{"compound": "kesterite copper zinc tin sulphide", "system": "under biaxial strain of -2.4% in the (001) plane", "method": "DFT-HSE06", "calculated band gap [eV]": 1.33}
{"compound": "Sr₂CuZnO₄", "space_group": "No. 123", "system": "under biaxial strain of +1% in the (001) plane", "method": "PBEsol+DMFT", "remark": "doubtful: the result may have an error that comes from the set-up or the analysis", "calculated band gap [eV]": 0.42}